| crystal | space group | theory | polycrystalline shear modulus in the Voigt-Reuss-Hill approximation [GPa] | VRH-averaged elastic modulus E [GPa] | elastic stiffness coefficient c11 [GPa] | elastic stiffness coefficient c12 [GPa] | elastic stiffness coefficient c13 [GPa] | elastic stiffness coefficient c33 [GPa] |
|---|---|---|---|---|---|---|---|---|
| tetragonal MgIrZn₂ | I4/mmm | MACE-MPA-0 (machine-learned potential) | 50.07 | 131.5 | 155.3 | 109.2 | 95.70 | 146.2 |